DFT (r2SCAN) run on rhombohedral Al4As2NaPd (space group R-3m), spin-orbit: if heavy finished: r2SCAN resistivity of a square wire of width 8 nm at 300 K, including any spin-orbit correction = 31.2 micro-ohm cm
r2SCAN, of the electrons alone, at long wavelengths run on orthorhombic As3Rb2 (space group Fmmm) finished: birefringence Δn = 0.410, refraction index = 2.285
r2SCAN+DMFT at 600 K with a fixed double counting, paramagnetic, with an assumed rate for phonons run on triclinic Fe3GeMg2N8Si2 (space group P1) finished: ρ_DMFT(600 K) = 5261 micro-ohm cm
r2SCAN+U run on monoclinic BaCoO6Ra2 (space group C2/c) finished: maximum local magnetic moment = 2.95 μ_B, magnetisation μ_0M = 0.00 T, energy of the lowest non-ferromagnetic order relative to the ferromagnetic state = -6 meV per magnetic atom
DFT (LDA) run on tetragonal Cu9SrZn4 (space group I4/mcm), compare: mixture finished: LDA equilibrium volume = 13.46 Å³ per atom, LDA formation energy = -0.111 eV/atom
r2SCAN+U run on orthorhombic Cr2NbO14SbY4 (space group P222_1) finished: theoretical smallest direct gap = 2.33 eV, theoretical E_gap with SO coupling = 2.24 eV
hybrid DFT (HSE06) run on SnC2NH8I3 (space group Pm) finished: theoretical smallest direct gap = 1.38 eV
DFT (r2SCAN) run on Hf4TeS (space group P63/mmc) finished: mass per unit volume = 11.36 g/cm3, energy relative to competing phases = 81 meV atom⁻¹, E_coh per atom = 5.95 eV/atom, electronic DOS g(E_F) = 0.28 per eV per atom
DFT (r2SCAN) run on monoclinic CsIr4O24Rb3Ta4 (space group C2) finished: V/N = 15.3 Å³ per atom
TASK run on 2H-molybdenum diselenide (space group P6_3/mmc) finished: theoretical offset of the lowest direct gap above the band gap from the TASK meta-GGA = 0.41 eV
DFT (r2SCAN) run on V6CoGa (space group Pm-3) finished: heat of formation = -0.18 eV/atom
r2SCAN+U run on orthorhombic AgAsCa2Ni2O12V2 (space group Ibca) finished: mass per unit volume = 4.72 g/cm3, energy relative to competing phases = 10 meV atom⁻¹